compound  space group  theory  energy of mixing from LaSAt and LaSeAt in the R-3m structure [meV/atom]
La2SeSAt2  Cm  HSE06+D3(BJ)  12.63